With r2SCAN, we obtain for β-Ga$_{2}$O$_{3}$ (C2/m) containing H_O defects at 6.3×10²⁰ cm⁻³ (1.11% of all O sites) (neutral impurity under periodic boundary conditions, site surrounded by 3 Ga (1 being tetrahedral), site-symmetry group m (C$_{s}$), cell held at the undoped r2SCAN lattice, without spin-orbit coupling) (remark: not checked against measurements; another form is close in energy, and other methods may prefer it) a doping-induced shift of the lowest VBM-derived level of -0.173 eV, a share of the valence-band-edge spectral weight in the lowest split level of 7 %, an energy of the second-lowest VBM-derived level in the doped crystal relative to the undoped VBM of -0.007 eV and a spectral weight (SW) of the second lowest of the levels split from the top of the valence band of 88 %.
With LAK on r2SCAN geometries, we obtain for Ge:In (Fd-3m, [In] = 8.1×10²⁰ cm⁻³, 1.85% of Ge sites) (periodically doped with neutral impurities, r2SCAN cell parameters from before doping, excluding SOC, CB edge read at the L point) (remark: not checked against measurements) a doping-induced shift of the lowest VBM-derived level of -0.680 eV, a share of the valence-band-edge spectral weight in the lowest split level of 10 %, an energy of the second-lowest VBM-derived level in the doped crystal relative to the undoped VBM of 0.190 eV and a spectral weight (SW) of the second lowest of the levels split from the top of the valence band of 88 %.
Calculations on Si-doped In$_{2}$O$_{3}$ (Ia-3, 9.5×10²⁰ cm⁻³, 3.12% of In sites substituted) (neutral impurity under periodic boundary conditions, site surrounded by 6 O, site-symmetry group -3, cell held at the undoped r2SCAN lattice, without spin-orbit coupling) with LAK on r2SCAN geometries (remark: not checked against measurements; another form is close in energy, and other methods may prefer it) yield a doping-induced shift of the lowest VBM-derived level of -0.268 eV, a share of the valence-band-edge spectral weight in the lowest split level of 8 %, an energy of the second-lowest VBM-derived level in the doped crystal relative to the undoped VBM of 0.035 eV and a spectral weight (SW) of the second lowest of the levels split from the top of the valence band of 81 %.
With r2SCAN, we obtain for Si$_{3}$Ge (space group P-4m2) in which In replaces 1.04% of the Si atoms (3.8×10²⁰ cm⁻³) (ordered alloy, periodic array of neutral dopants, site beside 2 Si and 2 Ge, at the undoped r2SCAN lattice, site symmetry mm2, no spin-orbit coupling) (remark: not checked against measurements; another form is close in energy, and other methods may prefer it) a doping-induced shift of the lowest VBM-derived level of -0.376 eV, a share of the valence-band-edge spectral weight in the lowest split level of 9 %, an energy of the second-lowest VBM-derived level in the doped crystal relative to the undoped VBM of 0.104 eV, a spectral weight (SW) of the second lowest of the levels split from the top of the valence band of 43 %, a shift on doping of the third-lowest level into which the valence band edge splits of 0.148 eV and a spectral weight of the third-lowest level into which the valence band edge splits of 40 %.
With r2SCAN, we obtain for Ge-doped GaN (P63mc, 2.78% of N sites substituted, 1.2×10²¹ cm⁻³) (periodically doped with neutral impurities, r2SCAN cell parameters from before doping, excluding SOC) (remark: not checked against measurements; the valence band edge is ill-defined) a majority-spin VB edge shift (doped − undoped), lowest split level of -0.132 eV, a spectral weight of the lowest level of the split valence band edge (majority spin) of 75 %, a change in energy with doping of the next-to-lowest level split from the top of the valence band, for majority spin of 1.064 eV and a spectral weight of the second-lowest majority-spin level derived from the valence-band edge of 18 %.